First-principles data

monoclinic SrLa₅Se₆ (strontium lanthanum selenide) [C2/m] was studied in r2SCAN+rVV10, where its states at the Fermi level equals 0.51 per eV per atom.